First-principles data

[PBEsol at r²SCAN's lattice] aluminum nitride (AlN), nearest-neighbor Nᵢ–Nᵢ pair, charge 0, C1 symmetry, local vibrational mode: the highest of 3, mainly a stretch of N-N: harmonic vibrational wavenumber = 1493 1/cm
[transition-state theory on RPBE] lone Pt adatom at a square-microfaceted A step on Ni(111) (remark: the same calculation in r2SCAN+rVV10 missed its lab check on barriers): single-path hop rate of a step-attached adatom along the step foot at 25 °C = 23000 s⁻¹, single-path hop rate of a step-attached adatom along the step foot at 100 °C = 950000 s⁻¹, single-path hop rate of a step-attached adatom along the step foot at 250 °C = 6.6e+07 s⁻¹, single-path hop rate of a step-attached adatom along the step foot at 400 °C = 6.9e+08 s⁻¹
[PBEsol ΔSCF on r²SCAN+rVV10 geometries] anatase TiO₂(001) hydroxylated to 4.7 terminal OH groups/nm², N atom (bonded to 2 C) of intact adsorbed 1,2,4-triazole, surface concentration Γ = 0.78 nm⁻² (remark: not checked against measurements; the real surface's full reconstruction is left out): core-level N 1s binding-energy shift (relative to N bonded to 2 C in gaseous triazole) = -0.41 eV
[HISS] A-lanthanum oxide, Sb_La defect, spin state with total moment 0 μB for defect charge +2 and 1 μB for defect charge +1, metastable form of the defect at charge +1 (remark: one charge is never the lowest (negative U); one vibration describes it poorly; such values missed their lab check): S (q = +2, from the q = +1 geometry) = 65, effective harmonic phonon energy of the q = +2 potential energy curve in the +2/+1 configuration coordinate diagram = 41 meV, S (q = +1, from the q = +2 geometry) = 68, effective harmonic phonon energy of the q = +1 potential energy curve in the +2/+1 configuration coordinate diagram = 23 meV
[BEEF-vdW on rev-vdW-DF2 geometries] unfunctionalized NiAl(110), ordered monolayer of the carboxylic acid C8H8O2 (R-COOH → RCOO* + ½ H2, R = benzyl), 3.46 × 10¹⁴ molecules/cm², 2 per cell (remark: not checked against measurements): grafting energy per molecule from the vapour onto the ungrafted surface (favourable when negative) = -1.67 eV, bare-substrate work function = 4.91 eV
[GGA-PBEsol] NiSi2, open step along [11-2] on the (111) surface, fluorite structure, unreconstructed, terrace ending in a whole Si-Ni-Si layer, one layer high, from the vicinal (597) surface with terraces 13.3 Å wide, second lowest-energy edge termination in PBEsol at midway chemical potentials, whose least coordinated atom is Si with 5 neighbours, with 1 more Si atom per period than the crystal and its terraces would have, for the Ni atom with 6 neighbours within 2.80 Å: outward displacement from the bulk position normal to the vicinal surface = -0.17 angstrom, mean bond-length relaxation (d − d_bulk)/d_bulk = -1.5 %, centre of gravity of the occupied d states referenced to the Fermi energy = -2.91 eV
[r²SCAN ΔSCF on r²SCAN+rVV10 geometries] hydroxylated monoclinic HfO₂(1̄11) slab carrying 2.3 terminal OH groups, 2.3 bridging OH groups and 2.3 H₂O molecules per square nanometer of surface, F atom (bonded to 2 Hf of the surface) of reacted F2 (split into 2 × F (on Hf)), surface concentration Γ = 0.76 nm⁻² (remark: its lab check passed, but had no case like this; other products may be lower): F 1s core ionization energy (relative to the vacuum level of the surface with no adsorbate, calibrated using one experimental peak) = 689.25 eV
[G0W0@ωB97X-D3(BJ)//ωB97X-D3(BJ)] gaseous WCl5(PMe3), name: pentachloro(trimethylphosphine)tungsten (remark: not checked against measurements): ionization energy of occupied level 1, counted from the highest, degenerate levels grouped = 8.0 eV, ionization energy of occupied level 2, counted from the highest, degenerate levels grouped = 10.0 eV, ionization energy of occupied level 3, counted from the highest, degenerate levels grouped = 10.5 eV, ionization energy of occupied level 4, counted from the highest, degenerate levels grouped = 10.8 eV, ionization energy of occupied level 5, counted from the highest, degenerate levels grouped = 11.1 eV, ionization energy of occupied level 6, counted from the highest, degenerate levels grouped = 11.3 eV
[rev-vdW-DF2] the reaction SiH4* + I* → SiH3* + HI* on Si-terminated Mo3Si(110) precovered with 5.9 I per nm², 1.35 nm² cell (remark: this method missed its lab check on clean surfaces' barriers): E_a relative to separately adsorbed reactants = 1.05 eV
[RPBE on r²SCAN+rVV10 geometries] a shorted capacitor of polar (Pca21) HfO2 (001) between Cu(111) electrodes, 8 cation planes thick, fcc Cu strained to fit the film, abrupt single-domain model, polarization counted from cubic fluorite (remark: the same calculation in r2SCAN+rVV10 missed its lab check; the electrode is strained by up to 5.3%; includes any change in the interface's bonding): change in electron barrier height on polarisation reversal (pointing away from the electrode minus towards it) = -0.57 eV
[HISS] a regular Si-N bond near the interface of Si3N4 on the polar faces of Al0.25Ga0.75N, 1.1 Å into the amorphous Si3N4 from interface 2, the N face, (000-1), of Al0.25Ga0.75N against Si3N4, total charge 0, reaction: Si-N + H2O → Si-OH + H-N (remark: one path at one site in one model; the bonds that change differ from those named; an end point may not be fully relaxed; may include a change elsewhere in the stack; not checked against measurements): formation energy of the initial state from the neutral site and gas-phase H₂O = -0.04 eV
[G0W0@ωB97X-D3(BJ)//ωB97X-D3(BJ)] gaseous Co(C2H4), name: (ethylene)cobalt (remark: not checked against measurements; a ground state's spin is unsure; spin-contaminated): ionization energy of occupied level 7, counted from the highest, degenerate levels grouped = 9.3 eV, ionization energy of occupied level 8, counted from the highest, degenerate levels grouped = 9.9 eV, ionization energy of occupied level 9, counted from the highest, degenerate levels grouped = 11.1 eV, ionization energy of occupied level 10, counted from the highest, degenerate levels grouped = 11.5 eV, ionization energy of occupied level 11, counted from the highest, degenerate levels grouped = 13.1 eV, ionization energy of occupied level 12, counted from the highest, degenerate levels grouped = 13.2 eV
[r²SCAN] amorphous In-Ga-Zn oxide (In:Ga:Zn = 3:1:1), O atom (bonded to 1 In and 2 Ga; to 2 In and 1 Ga without the defect; 3.62 Å from the defect) at an O vacancy with one H 2.2 Å away (charge -1; as H on metal; the missing O was bonded to 2 In and 1 Zn; the metals nearest to the vacant site are In at 1.6 Å, Zn at 1.7 Å, In at 2.4 Å, Ga at 3.3 Å and In at 3.5 Å) (remark: not checked against measurements; a learned potential made the glass; it may ionize in a larger cell; metals trap two of the electrons, and in HSE06 such forms are almost never as stable as charge +1; without the cell's charged background, about 0.2 eV higher per unit of positive charge; with the core hole its sign may differ): initial-state O 1s binding energy relative to the average for oxygen in the defect-free film = 0.22 eV, O 1s BE shift (initial state only, same atom, defective minus pristine) = -0.06 eV
[PBEsol ΔSCF on r²SCAN+rVV10 geometries] ZnO(101̄0) (wurtzite, clean surface), surface Zn atom (bonded to 3 O, and to F of the adsorbate; level with the adsorbate-free surface's top heavy atom) beside the adsorbed product of the step WF6 → WF5* + F*, surface concentration Γ = 0.75 nm⁻² (remark: its lab check passed, but had no case like this; the product may have lower forms): Zn 2p3/2 binding energy shift relative to the substrate peak = 0.23 eV
[r²SCAN+rVV10] GeS₂ (amorphous), one NH3 molecule, saddle point at a single cell's diffusion bottleneck, whose center is 2.23 Å from the closest atom of the guest-free glass, closest contact d(N–Ge) = 2.23 Å (remark: a learned potential made the glass; a lower path may be missing): molecular Bader charge = 0.10 e, r_max (longest bond in the molecule) = 1.029 angstrom, greatest distance moved by any atom of the glass = 0.77 angstrom, energy cost of deforming the glass = 0.94 eV
[binary-encounter-Bethe (BEB) theory on Hartree-Fock orbitals with an ωB97M-V threshold] gaseous GaH2Et, name: ethyldihydridogallium (remark: this method missed its lab check): peak total electron-impact ionisation cross-section = 9.52 Å²
[rev-vdW-DF2] amorphous SiO2 with 4.1 Si-CH3 per nm², band of the antisymmetric Si-C stretch of CH3 bonded to Si (mixed with the rock of CH3 bonded to Si; motion of the slab's own bonds; one mode per cell), supercell cross-section 1.5 nm² (remark: one small patch, and a learned potential made the glass): average interatomic distance in the bonds that stretch = 1.856 angstrom
[optB86b-vdW on r²SCAN geometries] Os-Al compound OsAl in Pm3̄m, vacancy-mediated Ta diffusion, starting from Ta_Os + V_Os, lowest-energy pair with Ta moved to the Al site (remark: not checked against measurements; the host rearranges differently round the pair and the lone vacancy): solute–vacancy binding energy (positive = attractive) = 0.88 eV
[binary-encounter-Bethe (BEB) theory on Hartree-Fock orbitals with an ωB97M-V threshold] gaseous PtOF, name: fluorooxoplatinum (remark: not checked against measurements; its ionization threshold is unsure; a ground state's spin is unsure): total ionization cross section at an incident electron energy of 12 eV = 0.0451 Å², total ionization cross section at an incident electron energy of 15 eV = 0.564 Å²
[r²SCAN+rVV10] pristine Ir(111), W atom (in F5W; bonded to 5 F, and to Ir of the surface) of the adsorbed product of the step WF6 → WF5* + F*, surface concentration Γ = 0.98 nm⁻² (remark: the product may have lower forms): distance from W to its nearest bonded F neighbour = 1.83 angstrom, largest bond length d(W–F) = 1.98 angstrom, interatomic distance of the W-Ir bond (adsorbate to substrate) = 2.39 angstrom, vertical offset Δz from the highest non-H atom of the pre-adsorption surface = 2.6 angstrom
[r²SCAN on r²SCAN+rVV10 geometries] clean (100)-oriented TiN surface, F atom (bonded to C; one of 2 alike) of intact adsorbed CF3, surface concentration Γ = 0.86 nm⁻²: Bader effective charge of fluorine in the ground state = -0.70 e
[ωB97M-V//r²SCAN+rVV10] (011̄2) face of α-AlF₃ after addition of one AlF₃ formula unit, ligand transfer F* + Zn(acac)2 → acac* + ZnF(acac), which hands acac to the added Al atom (originally bonded to 5 F), 1.92 nm^2 surface supercell (remark: not checked against measurements; the product has a lower form): energy of the separated products relative to the separated reactants = 0.22 eV
[HSE] an O vacancy with added F near the interface of monoclinic HfO2(001) on amorphous SiO2, 1.5 Å into the monoclinic HfO2 from interface 1 (remark: one site in one model): integrated spin density in charge state -1 = 0.00 Bohr magnetons, distance from the F atom to its nearest bonded neighbor, Hf, in the -1 charge state = 2.146 angstrom, net atomic charge on the F atom from IAO population analysis, charge state -1 = -0.50 e
[r²SCAN ΔSCF] a-Ga₂O₃, Ga atom (with a share of the trapped electrons; neighbours O at 1.88, 1.91 and 1.94 Å; nearest metal Ga at 2.50 Å; 1.63 Å from the defect) at an O vacancy (charge 0; the missing O was bonded to 3 Ga; nearest metals Ga at 1.5 Å, Ga at 1.6 Å, Ga at 2.1 Å, Ga at 3.2 Å and Ga at 3.4 Å) (remark: not checked against measurements; a learned potential made the glass): Ga 2p core-level binding energy shift relative to the Ga average in the defect-free film = -0.39 eV
[r²SCAN] V-substituted Si₃Ge (P-4m2, 2.08% of Si atoms replaced, dopant density 7.5×10²⁰ cm⁻³), ordered alloy, periodic neutral dopants, site beside 2 Si and 2 Ge, undoped r2SCAN lattice, site symmetry mm2, no SOC (remark: not checked against measurements; another form is close in energy, and other methods may prefer it): separation above the conduction band edge of the valley at 0.33 of the way from Γ to Z, undoped host = 0.189 eV
[r²SCAN+rVV10] Si(001)-2×1 surface without adsorbates, gain peak (mostly the O-H stretch of OH bonded to Ge) in the infrared difference spectrum (after less before, reacting groups only, field normal to the surface, 20 cm-1 line width) of the step H2O(g) → OH* + H* (at neighbouring atoms of two dimers in one row (bare Ge and bare Ge)), supercell cross-section 2.4 nm² (remark: not checked against measurements; the product may have lower forms): IR intensity gained per cell (single-line equivalent at equal height) = 3.1 km/mol
[harmonic transition-state theory on optB88-vdW//rev-vdW-DF2] dissociation of adsorbed Si2Cl6 into adsorbed SiCl2SiCl3 and Cl on the F-covered, Si-terminated NbSi2(10-12) surface (13.7 F nm⁻²), A = 1.53 nm² (remark: the same calculation in rev-vdW-DF2 missed its lab check on clean surfaces' barriers; the surface itself rearranges; may include a further rebuilding of the surface; may be too fast, as any rise to the separated fragments isn't counted): log₁₀ of the forward rate constant k_f (s⁻¹) at 200 °C = -9.6, log₁₀ of the forward rate constant k_f (s⁻¹) at 300 °C = -5.8, log₁₀ of the forward rate constant k_f (s⁻¹) at 400 °C = -3.2, log₁₀ of the reaction probability per gas-surface collision at 300 °C, without blocking by the layer = -16.5
[HSE] Se_N at an interfacial N dangling bond with Al2Ga back-bonds in SiO₂ on the polar faces of Al₀.₂₅Ga₀.₇₅N, 1.0 Å deep in Al₀.₂₅Ga₀.₇₅N, interface 2, N-face (0001̄) Al₀.₂₅Ga₀.₇₅N/SiO₂ (remark: one site in one model; shallow levels aren't counted; includes a wider rearrangement of the stack; its depth differs with its charge): stable charge state q at E_F = E_V (Al₀.₂₅Ga₀.₇₅N) = 2 e, stable charge state at the CBM of Al₀.₂₅Ga₀.₇₅N = 0.00 e
[HSE] alpha-alumina in R3̄c, nearest-neighbor Zn_Al–Ge_Al pair, q = +1, S = 1/2, approximately C1 symmetry: summed spin population Σρ(Al) = -0.01 electrons, summed spin population Σρ(Ge) = 0.00 electrons, summed spin population Σρ(O) = 0.88 electrons, summed spin population Σρ(Zn) = 0.13 electrons
[r²SCAN] cubic boron arsenide in F4̄3m, Cr_B defect, lowest-energy configuration for each charge state (remark: not checked against measurements): relaxation volume ΔV_rel of the -1 charge state, Fermi energy at the valence band edge = 16.6 Å3, relaxation volume ΔV_rel of the -1 charge state, Fermi energy at the conduction band edge = 17.7 Å3, slope of defect formation energy vs. (001) biaxial tensile strain, charge state -1, Fermi level at VBM = -224 meV/%, strain derivative of the defect formation energy for uniaxial stress along [110] (tensile strain positive), charge state -1, E_F at the VBM, minimum over defect orientations = -148 meV/%, formation energy change per unit tensile strain under [110] uniaxial stress, highest value over orientations, q = -1, E_F at the valence band maximum = -73 meV/%
[PBEsol on r²SCAN geometries] excess Au atom in non-crystalline Cu₅₀Zr₅₀, geometry-optimized from the largest cavities, site average (remark: not checked against measurements; a learned potential made the glass; other atoms move most in some hops): E_sol at the saddle point of the easiest hop, referenced to bulk Au = 0.23 eV
[harmonic transition-state theory on rev-vdW-DF2] reaction Co(CH3CH(CH2)NC(CH3)NCH(CH3)CH3)(iPr-amd)* → Co(iPr-amd)* + CH3CH(CH2)NC(CH3)NCH(CH3)CH3* on Co(0001), iPr-amd: N,N'-diisopropylacetamidinate (remark: this method missed its lab check on barriers; the barrier may be far too high, as the path may not begin at the reactant's lowest pose): log₁₀ of the forward rate constant k_f (s⁻¹) at 200 °C = 8.1, log₁₀ of the forward rate constant k_f (s⁻¹) at 300 °C = 9.2, log₁₀ of the forward rate constant k_f (s⁻¹) at 400 °C = 10.0, log10 of the reverse reaction rate per site in s⁻¹ at unit coverages and 300 °C = 6.5